Task: estimate the r²SCAN with independent particles and HSE06's gap result for hexagonal LiBC [P63/mmc] (gap: HSE06, wavelength: 589, thickness: 500).
Answer: spread of the onset of absorption between polarisations 0.00 eV, absorption coefficient at 589 nm 46.46 per μm, limiting solar efficiency of a film 500 nm thick 19.1 % and electronic permittivity by independent particles 9.29

Task: estimate the r²SCAN+rVV10 with independent particles and HSE06's gap result for orthorhombic NaHoGe2Te4 [Pbam] (gap: HSE06, wavelength: 589, thickness: 500).
Answer: spread of the onset of absorption between polarisations 0.64 eV, absorption coefficient at 589 nm 23.22 per μm, limiting solar efficiency of a film 500 nm thick 32.0 % and electronic permittivity by independent particles 12.83

Task: estimate the r²SCAN with independent particles and HSE06's gap result for Ca2CuAlO3S [P4/nmm] (gap: HSE06, wavelength: 589, thickness: 500).
Answer: spread of the onset of absorption between polarisations 1.01 eV, absorption coefficient at 589 nm 0.00 per μm, limiting solar efficiency of a film 500 nm thick 2.3 %, electronic permittivity by independent particles 4.56 and Abbe number 20.0

Q: What does r²SCAN with independent particles and HSE06's gap give for monoclinic Li8Sr3Ca3CuP3N12 [P21] (gap: HSE06, wavelength: 589, thickness: 500)?
A: The spread of the onset of absorption between polarisations is 0.39 eV, the absorption coefficient at 589 nm is 0.00 per μm, the limiting solar efficiency of a film 500 nm thick is 1.2 %, the electronic permittivity by independent particles is 4.50 and the Abbe number is 19.0.

Task: estimate the r²SCAN+U with independent particles and r²SCAN+U's gap result for triclinic La16Ni7VO24F16 [P-1] (gap: own, wavelength: 589, thickness: 500).
Answer: spread of the onset of absorption between polarisations 0.35 eV, absorption coefficient at 589 nm 0.03 per μm, limiting solar efficiency of a film 500 nm thick 3.4 % and electronic permittivity by independent particles 4.07

Task: estimate the r²SCAN with independent particles and HSE06's gap result for triclinic AgVWO6 [P-1] (gap: HSE06, wavelength: 380, thickness: 500).
Answer: spread of the onset of absorption between polarisations 0.20 eV, absorption coefficient at 380 nm 6.03 per μm, limiting solar efficiency of a film 500 nm thick 6.0 % and electronic permittivity by independent particles 5.25

Task: estimate the r²SCAN with independent particles and HSE06's gap result for tetragonal Mg11As4Se5 [I-4m2] (gap: HSE06, wavelength: 589, thickness: 500).
Answer: spread of the onset of absorption between polarisations 0.35 eV, absorption coefficient at 589 nm 0.00 per μm, limiting solar efficiency of a film 500 nm thick 11.6 % and electronic permittivity by independent particles 5.64